DFT results

formula	symmetry	system	theory	min. optical phonon freq. at Γ (imag. as negative) [cm^-1]
SnSi2Ge3	I-4m2	under biaxial strain of +1.5% in the (001) plane, other dimensions fixed	PET-OMat-S (machine-learned potential)	63.75